First-principles data

V$_{4}$BiAgO$_{12}$ [No. 2], under uniaxial strain of +3% in the [010] direction by PET-OMAD-S (machine-learned potential) => volume per atom 15 Å³ per atom
MoTiN$_{2}$ [No. 164], keeping the ZrMoN$_{2}$ lattice by LDA => mean magnitude of the group velocity on the Fermi surface 3.368 10⁵ m/s